Relaxed structures from a DFT study of Mn on Si's site at the Frank partial of interstitial type in Si (Fd-3m)

They can include metastable forms and reference structures, such as a clean host or a free molecule. Learned potentials proposed many of the starting structures, and made any amorphous part.

The defect in the dipole's cell (MnSi623, net moment 3 μB), relaxed in r2SCAN:
624
Lattice="20.0514 -20.3168 -0.0005 20.2121 20.3168 -0.0013 0 0 15.3992" pbc="T T T"
Si 25.355 -12.398 0.018
Si 25.372 -10.055 0.05
Si 18.653 -9.756 0.02
Si 14.122 -9.154 0.01
Si 20.902 -9.009 0.036
Si 14.14 -6.764 0.045
Si 25.572 6.793 0.033
Si 18.8 9.018 0.034
Si 25.584 9.185 -0.001
Si 21.048 9.77 0.014
Si 14.333 12.395 0.018
Si 27.658 -9.531 0.089
Si 27.656 -7.15 0.096
Si 20.932 -6.657 0.07
Si 29.918 -6.567 0.097
Si 23.213 -5.972 0.083
Si 16.376 -5.894 0.065
Si 29.96 -4.173 0.114
Si 23.267 -3.594 0.114
Si 16.392 -3.515 0.112
Si 25.567 -2.908 0.123
Si 11.802 -2.81 0.12
Si 18.673 -2.737 0.116
Si 21.052 2.749 0.111
Si 27.935 2.881 0.099
Si 23.332 3.53 0.097
Si 16.457 3.601 0.129
Si 23.339 5.912 0.055
Si 16.499 5.977 0.091
Si 9.776 6.556 0.125
Si 18.778 6.667 0.069
Si 12.041 7.136 0.11
Si 12.038 9.518 0.089
Si 14.322 10.051 0.052
Si 25.635 -0.488 0.184
Si 18.729 -0.365 0.177
Si 21.01 0.377 0.168
Si 14.169 2.892 0.16
Si 9.755 4.16 0.173
Si 27.899 0.385 0.283
Si 14.179 0.472 0.273
Si 11.915 -0.295 0.426
Si 8.288 -1.336 1.477
Si 31.466 1.499 1.515
Si 5.999 -1.135 1.604
Si 33.681 -1.109 1.672
Si 5.94 1.126 1.663
Si 33.712 1.16 1.68
Si 3.828 1.954 1.75
Si 22.065 18.35 1.742
Si 19.717 -19.146 1.765
Si 6.382 -4.763 1.845
Si 8.501 -3.631 1.844
Si 35.798 -1.947 1.761
Si 37.778 1.98 1.751
Si 22.123 16.009 1.84
Si 19.914 19.158 1.763
Si 24.111 -16.064 1.876
Si 17.552 -15.994 1.852
Si 19.748 -15.204 1.866
Si 26.44 -13.255 1.942
Si 13.101 -13.164 1.884
Si 19.752 -12.872 1.904
Si 15.28 -12.206 1.9
Si 21.988 -12.145 1.922
Si 15.285 -9.854 1.932
Si 10.813 -9.562 1.899
Si 17.512 -9.006 1.949
Si 10.859 -7.184 1.893
Si 33.335 -4.751 1.911
Si 35.625 -4.251 1.878
Si 31.228 3.756 1.896
Si 6.357 4.736 1.901
Si 33.336 4.839 1.863
Si 28.847 7.233 1.897
Si 22.198 9.031 1.941
Si 28.891 9.609 1.898
Si 24.425 9.892 1.922
Si 17.703 12.152 1.918
Si 24.43 12.249 1.888
Si 19.936 12.882 1.898
Si 13.253 13.245 1.949
Si 26.613 13.229 1.869
Si 19.929 15.214 1.859
Si 28.741 -10.447 2.019
Si 22.014 -9.809 1.958
Si 24.29 -9.183 1.977
Si 30.999 -7.497 2.015
Si 24.318 -6.819 2.006
Si 17.531 -6.646 1.985
Si 26.601 -6.206 2.024
Si 12.982 -6.025 1.973
Si 19.794 -5.875 1.998
Si 26.656 -3.799 2.047
Si 12.972 -3.591 2.035
Si 19.833 -3.512 2.034
Si 22.126 -2.785 2.041
Si 15.235 -2.734 2.044
Si 24.502 2.749 2.021
Si 19.895 3.528 2.032
Si 26.752 3.629 2.014
Si 19.923 5.892 1.996
Si 26.732 6.064 1.963
Si 13.109 6.203 2.038
Si 22.186 6.668 1.976
Si 15.39 6.822 2.013
Si 8.693 7.49 2.035
Si 15.41 9.186 1.979
Si 17.685 9.816 1.956
Si 10.955 10.439 2.015
Si 28.94 -3.164 2.073
Si 22.189 -0.41 2.078
Si 24.485 0.347 2.098
Si 17.584 0.421 2.109
Si 17.605 2.797 2.055
Si 10.79 3.153 2.133
Si 13.071 3.796 2.075
Si 15.313 -0.34 2.169
Si 28.968 -0.716 2.286
Si 10.87 0.716 2.428
Si 8.814 -0.067 3.34
Si 30.944 0.169 3.348
Si 5.019 -1.924 3.552
Si 32.542 -1.566 3.625
Si 7.135 1.595 3.585
Si 34.673 1.955 3.613
Si 20.735 -18.344 3.696
Si 2.861 -1.159 3.658
Si 36.814 -1.142 3.682
Si 2.824 1.155 3.675
Si 36.815 1.173 3.691
Si 18.903 18.353 3.694
Si 20.823 -16.001 3.787
Si 23.042 -15.265 3.804
Si 16.472 -15.218 3.787
Si 23.077 -12.951 3.844
Si 16.437 -12.896 3.822
Si 18.649 -12.093 3.835
Si 11.96 -10.215 3.828
Si 9.709 -6.533 3.808
Si 5.176 -4.213 3.761
Si 9.726 -4.144 3.792
Si 32.259 -3.861 3.821
Si 7.439 3.879 3.822
Si 29.977 4.218 3.817
Si 34.518 4.247 3.78
Si 29.989 6.595 3.823
Si 32.13 7.741 3.811
Si 27.742 10.261 3.823
Si 21.049 12.111 3.826
Si 27.784 12.624 3.801
Si 23.261 12.922 3.809
Si 16.613 12.955 3.842
Si 23.22 15.244 3.77
Si 16.642 15.269 3.805
Si 18.856 16.01 3.782
Si 25.357 -12.395 3.867
Si 25.375 -10.051 3.9
Si 18.656 -9.752 3.871
Si 27.661 -9.524 3.94
Si 14.123 -9.154 3.86
Si 20.905 -9.006 3.886
Si 27.661 -7.141 3.949
Si 14.14 -6.764 3.895
Si 20.934 -6.654 3.92
Si 23.214 -5.968 3.933
Si 16.377 -5.893 3.914
Si 27.93 2.853 3.941
Si 23.335 3.527 3.941
Si 23.34 5.911 3.902
Si 16.499 5.977 3.94
Si 18.779 6.667 3.918
Si 25.57 6.795 3.884
Si 18.8 9.018 3.883
Si 25.583 9.188 3.851
Si 12.038 9.519 3.938
Si 21.048 9.77 3.863
Si 14.324 10.047 3.905
Si 14.336 12.388 3.872
Si 29.925 -6.559 3.955
Si 29.948 -4.159 3.989
Si 23.269 -3.59 3.963
Si 16.393 -3.514 3.96
Si 25.561 -2.886 3.977
Si 11.801 -2.811 3.97
Si 18.676 -2.736 3.962
Si 18.741 -0.365 4.017
Si 21.029 0.377 4
Si 21.055 2.749 3.957
Si 14.169 2.892 4.008
Si 16.457 3.601 3.977
Si 9.754 4.159 4.023
Si 9.776 6.555 3.975
Si 12.041 7.137 3.959
Si 25.602 -0.462 4.058
Si 14.178 0.471 4.121
Si 27.884 0.326 4.168
Si 11.915 -0.296 4.275
Si 8.283 -1.336 5.328
Si 31.381 1.375 5.382
Si 5.993 -1.135 5.457
Si 5.93 1.126 5.517
Si 33.67 1.162 5.503
Si 19.739 -19.147 5.63
Si 35.835 -1.945 5.617
Si 33.729 -1.101 5.561
Si 3.816 1.953 5.607
Si 37.809 1.983 5.625
Si 22.066 18.349 5.594
Si 19.916 19.157 5.618
Si 24.109 -16.065 5.727
Si 17.559 -15.991 5.707
Si 19.754 -15.202 5.719
Si 13.086 -13.192 5.733
Si 10.858 -7.185 5.744
Si 6.381 -4.762 5.697
Si 33.33 -4.731 5.75
Si 35.624 -4.247 5.726
Si 8.5 -3.631 5.694
Si 31.198 3.676 5.714
Si 33.315 4.8 5.712
Si 24.429 12.251 5.739
Si 19.937 12.882 5.749
Si 26.612 13.229 5.722
Si 19.931 15.214 5.712
Si 22.125 16.008 5.691
Si 26.439 -13.255 5.792
Si 19.755 -12.87 5.756
Si 15.269 -12.223 5.75
Si 21.99 -12.144 5.772
Si 15.278 -9.866 5.782
Si 22.014 -9.809 5.808
Si 10.812 -9.562 5.751
Si 24.289 -9.183 5.827
Si 17.507 -9.013 5.799
Si 17.527 -6.652 5.835
Si 12.982 -6.026 5.823
Si 19.79 -5.879 5.847
Si 6.355 4.736 5.75
Si 19.923 5.891 5.845
Si 26.728 6.054 5.81
Si 22.185 6.667 5.824
Si 28.84 7.236 5.753
Si 22.198 9.031 5.791
Si 15.412 9.183 5.831
Si 28.888 9.611 5.751
Si 17.686 9.815 5.807
Si 24.424 9.894 5.773
Si 17.704 12.151 5.77
Si 13.252 13.257 5.791
Si 28.741 -10.446 5.868
Si 31.002 -7.497 5.868
Si 24.315 -6.819 5.856
Si 26.596 -6.203 5.875
Si 26.639 -3.794 5.9
Si 12.972 -3.591 5.884
Si 19.828 -3.515 5.882
Si 28.917 -3.15 5.944
Si 22.119 -2.787 5.89
Si 15.235 -2.735 5.892
Si 22.164 -0.41 5.933
Si 24.489 2.75 5.873
Si 17.605 2.796 5.902
Si 19.895 3.527 5.879
Si 26.746 3.614 5.861
Si 13.072 3.795 5.924
Si 13.11 6.202 5.887
Si 15.391 6.82 5.863
Si 8.693 7.491 5.884
Si 10.956 10.439 5.866
Si 15.316 -0.34 6.014
Si 17.587 0.42 5.95
Si 24.442 0.351 5.962
Si 10.792 3.152 5.982
Si 28.852 -0.706 6.205
Si 10.874 0.715 6.276
Si 8.818 -0.066 7.187
Si 30.858 0.082 7.231
Si 5.011 -1.923 7.406
Si 7.141 1.596 7.431
Si 32.529 -1.582 7.476
Si 2.851 -1.159 7.516
Si 36.821 -1.141 7.548
Si 2.815 1.155 7.539
Si 36.783 1.173 7.533
Si 34.629 1.947 7.459
Si 20.724 -18.346 7.571
Si 20.822 -16.003 7.641
Si 16.464 -15.226 7.638
Si 5.175 -4.211 7.612
Si 9.727 -4.144 7.642
Si 34.507 4.239 7.632
Si 23.219 15.245 7.623
Si 18.853 16.011 7.632
Si 18.908 18.355 7.553
Si 23.04 -15.267 7.656
Si 23.075 -12.953 7.695
Si 16.43 -12.904 7.672
Si 25.355 -12.397 7.718
Si 18.643 -12.098 7.684
Si 11.958 -10.225 7.677
Si 25.373 -10.053 7.75
Si 18.651 -9.757 7.721
Si 14.12 -9.16 7.71
Si 20.9 -9.01 7.736
Si 14.138 -6.768 7.745
Si 9.709 -6.534 7.659
Si 32.251 -3.874 7.672
Si 7.44 3.879 7.671
Si 29.969 4.179 7.654
Si 29.99 6.57 7.665
Si 25.568 6.791 7.732
Si 32.126 7.727 7.661
Si 18.8 9.018 7.734
Si 25.583 9.185 7.7
Si 21.048 9.769 7.714
Si 27.742 10.258 7.677
Si 21.049 12.111 7.678
Si 14.335 12.396 7.717
Si 27.785 12.622 7.653
Si 23.26 12.923 7.661
Si 16.613 12.957 7.692
Si 16.638 15.271 7.655
Si 27.658 -9.526 7.789
Si 27.657 -7.144 7.798
Si 20.927 -6.659 7.769
Si 29.92 -6.563 7.805
Si 23.206 -5.973 7.783
Si 16.374 -5.897 7.764
Si 29.938 -4.165 7.839
Si 23.253 -3.597 7.814
Si 16.39 -3.517 7.81
Si 25.539 -2.889 7.832
Si 11.803 -2.811 7.82
Si 18.67 -2.738 7.812
Si 21.047 2.749 7.807
Si 27.904 2.832 7.798
Si 23.325 3.53 7.792
Si 16.459 3.599 7.827
Si 23.336 5.912 7.753
Si 16.5 5.974 7.79
Si 9.777 6.555 7.824
Si 18.779 6.666 7.768
Si 12.042 7.135 7.808
Si 12.04 9.517 7.787
Si 14.323 10.052 7.751
Si 25.537 -0.465 7.927
Si 18.724 -0.367 7.867
Si 21.002 0.376 7.85
Si 14.171 2.891 7.858
Si 9.755 4.159 7.872
Si 14.183 0.471 7.97
Si 11.918 -0.296 8.124
Si 27.796 0.307 8.055
Si 8.287 -1.336 9.175
Si 31.358 1.352 9.232
Si 5.999 -1.135 9.304
Si 33.704 -1.108 9.421
Si 5.944 1.126 9.364
Si 33.642 1.155 9.365
Si 19.687 -19.146 9.492
Si 6.381 -4.761 9.546
Si 8.501 -3.63 9.543
Si 35.814 -1.942 9.474
Si 3.833 1.954 9.454
Si 37.737 1.973 9.497
Si 22.12 16.01 9.543
Si 22.054 18.352 9.453
Si 19.9 19.159 9.485
Si 24.112 -16.064 9.577
Si 17.545 -16 9.561
Si 19.743 -15.209 9.57
Si 26.44 -13.256 9.641
Si 13.08 -13.204 9.585
Si 19.747 -12.877 9.607
Si 15.262 -12.23 9.6
Si 21.983 -12.15 9.622
Si 15.274 -9.872 9.632
Si 10.812 -9.569 9.6
Si 17.503 -9.018 9.649
Si 10.858 -7.19 9.593
Si 33.326 -4.735 9.602
Si 35.618 -4.246 9.576
Si 31.187 3.655 9.558
Si 6.357 4.736 9.6
Si 33.304 4.786 9.565
Si 28.848 7.211 9.604
Si 22.198 9.03 9.641
Si 28.891 9.593 9.6
Si 24.424 9.891 9.622
Si 17.702 12.153 9.621
Si 24.43 12.249 9.588
Si 19.935 12.884 9.6
Si 26.611 13.231 9.571
Si 13.251 13.255 9.641
Si 19.928 15.216 9.563
Si 28.741 -10.449 9.717
Si 22.008 -9.814 9.658
Si 24.284 -9.189 9.676
Si 31.002 -7.507 9.713
Si 24.308 -6.826 9.705
Si 17.522 -6.656 9.685
Si 26.588 -6.212 9.724
Si 12.982 -6.029 9.673
Si 19.784 -5.884 9.698
Si 26.626 -3.805 9.746
Si 12.972 -3.592 9.735
Si 19.819 -3.52 9.734
Si 22.106 -2.792 9.742
Si 15.235 -2.736 9.743
Si 24.473 2.748 9.724
Si 19.894 3.526 9.732
Si 26.73 3.614 9.712
Si 19.923 5.89 9.696
Si 26.724 6.051 9.661
Si 13.11 6.202 9.736
Si 22.185 6.667 9.677
Si 15.391 6.821 9.711
Si 8.693 7.489 9.733
Si 15.411 9.184 9.677
Si 17.685 9.816 9.656
Si 10.957 10.433 9.713
Si 28.901 -3.161 9.79
Si 22.124 -0.414 9.786
Si 24.381 0.349 9.813
Si 17.587 0.42 9.807
Si 17.605 2.796 9.755
Si 10.792 3.152 9.831
Si 13.073 3.795 9.774
Si 15.315 -0.341 9.867
Si 28.827 -0.718 10.046
Si 10.876 0.715 10.125
Si 8.82 -0.068 11.037
Si 30.809 0.093 11.115
Si 5.02 -1.924 11.252
Si 32.488 -1.575 11.336
Si 7.146 1.595 11.283
Si 20.738 -18.345 11.4
Si 2.863 -1.159 11.361
Si 36.773 -1.145 11.421
Si 2.826 1.154 11.376
Si 36.693 1.169 11.416
Si 34.504 1.912 11.381
Si 18.873 18.359 11.415
Si 20.822 -16.004 11.488
Si 23.04 -15.267 11.504
Si 16.447 -15.238 11.489
Si 23.074 -12.954 11.543
Si 16.42 -12.914 11.523
Si 18.634 -12.106 11.535
Si 11.959 -10.228 11.526
Si 9.709 -6.534 11.506
Si 5.176 -4.213 11.461
Si 9.727 -4.144 11.491
Si 32.245 -3.874 11.522
Si 7.442 3.88 11.521
Si 29.978 4.147 11.514
Si 34.487 4.217 11.49
Si 30 6.547 11.521
Si 32.124 7.724 11.512
Si 25.583 9.185 11.55
Si 27.742 10.257 11.52
Si 21.049 12.111 11.527
Si 27.785 12.622 11.498
Si 23.26 12.922 11.509
Si 16.61 12.959 11.543
Si 23.22 15.244 11.471
Si 16.635 15.274 11.506
Si 18.848 16.013 11.483
Si 25.354 -12.399 11.566
Si 25.371 -10.057 11.599
Si 18.646 -9.764 11.57
Si 27.656 -9.533 11.637
Si 14.119 -9.161 11.56
Si 20.895 -9.016 11.585
Si 27.654 -7.154 11.644
Si 14.138 -6.769 11.595
Si 20.922 -6.665 11.619
Si 29.919 -6.582 11.647
Si 23.2 -5.981 11.633
Si 16.374 -5.897 11.615
Si 27.895 2.824 11.639
Si 23.327 3.53 11.649
Si 23.337 5.912 11.606
Si 16.499 5.976 11.64
Si 18.779 6.666 11.619
Si 25.569 6.792 11.583
Si 18.8 9.018 11.583
Si 12.039 9.516 11.637
Si 21.048 9.769 11.563
Si 14.323 10.048 11.6
Si 14.334 12.391 11.566
Si 29.936 -4.192 11.67
Si 23.245 -3.606 11.664
Si 16.39 -3.517 11.662
Si 25.529 -2.906 11.679
Si 11.803 -2.81 11.669
Si 18.67 -2.739 11.665
Si 18.726 -0.367 11.727
Si 21.005 0.376 11.718
Si 21.048 2.749 11.662
Si 14.17 2.892 11.708
Si 16.458 3.6 11.678
Si 9.756 4.159 11.722
Si 9.777 6.555 11.673
Si 12.042 7.135 11.658
Si 25.484 -0.485 11.754
Si 27.712 0.299 11.843
Si 14.182 0.472 11.821
Si 11.917 -0.295 11.974
Si 8.29 -1.337 13.025
Si 6.001 -1.135 13.154
Si 5.941 1.126 13.212
Si 19.719 -19.149 13.317
Si 35.734 -1.931 13.342
Si 33.594 -1.12 13.328
Si 33.43 1.142 13.287
Si 31.076 1.208 13.302
Si 3.829 1.954 13.3
Si 37.781 1.975 13.307
Si 22.066 18.349 13.294
Si 19.916 19.157 13.32
Si 24.112 -16.064 13.426
Si 17.55 -15.999 13.405
Si 19.745 -15.207 13.416
Si 13.072 -13.213 13.437
Si 10.812 -9.564 13.447
Si 10.858 -7.186 13.441
Si 6.382 -4.763 13.394
Si 33.326 -4.746 13.447
Si 35.611 -4.243 13.426
Si 8.501 -3.631 13.393
Si 31.175 3.579 13.426
Si 6.357 4.736 13.45
Si 33.279 4.772 13.413
Si 28.849 7.224 13.443
Si 28.891 9.602 13.443
Si 24.43 12.25 13.437
Si 19.936 12.883 13.448
Si 26.613 13.228 13.419
Si 19.928 15.215 13.409
Si 22.122 16.007 13.39
Si 26.439 -13.256 13.491
Si 19.749 -12.876 13.454
Si 15.256 -12.233 13.451
Si 21.984 -12.15 13.471
Si 15.274 -9.873 13.482
Si 22.008 -9.815 13.507
Si 24.283 -9.193 13.526
Si 17.503 -9.018 13.498
Si 17.524 -6.655 13.536
Si 12.982 -6.026 13.522
Si 19.787 -5.882 13.549
Si 19.922 5.891 13.547
Si 26.731 6.057 13.51
Si 22.185 6.668 13.527
Si 22.198 9.031 13.491
Si 15.41 9.185 13.528
Si 17.685 9.816 13.505
Si 24.425 9.892 13.472
Si 17.702 12.152 13.469
Si 13.248 13.248 13.488
Si 28.74 -10.45 13.567
Si 30.998 -7.508 13.565
Si 24.306 -6.831 13.553
Si 26.587 -6.226 13.571
Si 26.632 -3.825 13.588
Si 12.972 -3.591 13.584
Si 19.824 -3.518 13.586
Si 28.907 -3.181 13.602
Si 22.115 -2.79 13.595
Si 15.235 -2.734 13.594
Si 24.49 2.748 13.579
Si 17.604 2.797 13.606
Si 19.894 3.527 13.584
Si 26.747 3.62 13.56
Si 13.072 3.796 13.625
Si 13.11 6.202 13.587
Si 15.39 6.822 13.562
Si 8.693 7.489 13.583
Si 10.955 10.432 13.564
Si 28.862 -0.731 13.683
Si 22.151 -0.413 13.652
Si 15.313 -0.34 13.719
Si 24.425 0.348 13.679
Si 17.583 0.421 13.66
Si 10.792 3.153 13.682
Si 10.875 0.716 13.976
Si 8.819 -0.068 14.887
Si 5.02 -1.924 15.101
Si 7.143 1.595 15.132
Si 34.601 1.938 15.135
Si 20.737 -18.344 15.245
Si 32.336 -1.579 15.23
Si 2.863 -1.159 15.208
Si 36.803 -1.147 15.237
Si 2.825 1.154 15.224
Si 36.763 1.169 15.213
Si 18.895 18.353 15.245
Si 20.823 -16.003 15.336
Si 16.457 -15.227 15.332
Si 5.176 -4.213 15.31
Si 9.727 -4.144 15.341
Mn 30.405 -0.012 15.335
Si 34.5 4.233 15.322
Si 27.785 12.621 15.348
Si 23.22 15.243 15.32
Si 16.635 15.271 15.35
Si 18.85 16.01 15.33
Si 23.041 -15.266 15.353
Si 23.075 -12.953 15.393
Si 16.43 -12.904 15.369
Si 18.643 -12.098 15.382
Si 11.961 -10.215 15.375
Si 9.709 -6.534 15.356
Si 32.284 -3.888 15.382
Si 7.441 3.879 15.371
Si 30.004 4.207 15.364
Si 30 6.588 15.365
Si 32.129 7.742 15.361
Si 27.744 10.257 15.369
Si 21.049 12.111 15.376
Si 23.261 12.922 15.359
Si 16.611 12.956 15.39
